compound & space group & functional & calculated energy band gap [eV] \\
\hline
Co2Sn3S3 & R-3 & r²SCAN & 0.73 \\
PNH3F5 & P2_1/c & HSE06 & 10.06 \\